Simulation summary

* Y2Co5Ga4 (Fmmm): r2SCAN DOS at EF 0.43 per eV per atom
* AlZnPd2Ca2 (Ibam, no. 72): r2SCAN Bader volume averaged over Ca sites 15.4 Å3, Bader volume averaged over Pd sites 35.1 Å3, Bader volume averaged over Zn sites 16.2 Å3, Bader volume averaged over Al sites 9.6 Å3
* Cu2Ni15La2 (R-3m, no. 166): r2SCAN Bader partial charge averaged over La sites 1.49 e, Bader partial charge averaged over Ni sites -0.20 e, Bader partial charge averaged over Cu sites 0.05 e
* Ga3IrSr4 (Pmm2, no. 25): r2SCAN number of 5d electrons per iridium atom in filled states 8.5, iridium 5d band centre (filled states only, Fermi level at zero) -2.04 eV, number of 4s electrons per gallium atom in filled states 1.4, gallium 4s band centre (filled states only, Fermi level at zero) -6.11 eV, number of 4p electrons per gallium atom in filled states 2.8, gallium 4p band centre (filled states only, Fermi level at zero) -1.71 eV
* In3RhLa (Pnma, no. 62): r2SCAN electric field gradient (EFG) Vzz at lanthanum nuclei 9.82 ×10²¹ V/m², (Vxx − Vyy)/Vzz at the La site 0.78, unsigned quadrupole coupling constant (QCC) of La 48.9 MHz, frequency of the uppermost La NQR line 9.80 MHz, electric field gradient (EFG) Vzz at rhodium nuclei 1.65 ×10²¹ V/m², (Vxx − Vyy)/Vzz at the Rh site 0.23
* Ru2TiHf (Fm-3m, no. 225): r2SCAN theoretical energy band gap 0.00 eV
* RhRuSc2 (P4/mmm, no. 123): r2SCAN interband part of Im ε(ω) at a photon energy of 0.5 eV 44, interband part of Im ε(ω) at a photon energy of 0.75 eV 32, interband part of Im ε(ω) at a photon energy of 1 eV 21, interband part of Im ε(ω) at a photon energy of 1.25 eV 16, interband part of Im ε(ω) at a photon energy of 1.5 eV 13, interband part of Im ε(ω) at a photon energy of 2 eV 10
* γ-KNO3: r2SCAN E(VB) − E(VB−1) 1.33 eV
* MgCd4S5 (R3m): r²SCAN+rVV10 shear modulus G 16.8 GPa, Young's modulus of elasticity 46.2 GPa, Poisson coefficient 0.38, ρ 4.30 g/cm^3, bulk modulus of elasticity 62.4 GPa, universal anisotropy index (5G_V/GR + KV/KR − 6) 1.5
* AgMg2F5 (Cmcm): r²SCAN shifted to the HSE06 gap static index of refraction (electronic only) 1.47, optical permittivity ε_opt 2.17, refractive index n (λ = 589 nm) 1.48, Δn (long-wavelength limit) 0.011, double refraction for 589 nm light 0.011, νd 76
* Ga3CuBa2Ge4 (P-4m2, no. 115): r2SCAN shear modulus G 24.6 GPa, Young's modulus of elasticity 64.9 GPa, Poisson coefficient 0.32, ρ 6.32 g/cm^3, bulk modulus of elasticity 59.8 GPa, universal anisotropy index (5G_V/GR + KV/KR − 6) 5.2
* AlAuPd2 (P4/mmm, no. 123): r2SCAN closest Pd–Al contact distance 2.75 Å, closest Pd–Au contact distance 2.75 Å